Calculated properties

r²SCAN predicts that O on N's site in a stack of monoclinic HfO2(010) between TiN(001) electrodes (in the electrode's outer plane at interface 1, at a site bonded to 5 Ti, 9.4×10¹³ per cm²) (remark: one site in one model; only its sign was checked against measurements) has a shift of the electron barrier (positive if the effective work function rises) of -0.06 eV.